Calculations on TiTa2Mo [P4/mmm] with DFT-HSE06 yield a density of states within about 0.2 eV of the Fermi energy of 1.001 states/eV per atom and an average Fermi velocity of 4.736 10⁵ m/s.

Calculations on IrPt2 [P-3m1] with DFT-r2SCAN yield a mean atomic volume of 15 Å³/atom.

Calculations on LiScNiSi [F-43m] (-1.2% biaxial strain in the (001) plane) with PBEsol+DMFT yield a largest long-lived d-shell local moment in the paramagnetic state of 0.000 Bohr magnetons and a highest instantaneous on-site magnetic moment of the d electrons of 0.997 Bohr magnetons.

With DFT (LDA), we obtain for PtAlSn [F-43m] a frequency of the lowest Γ-point optical mode (negative values denote imaginary frequencies) of 168.6 cm^-1.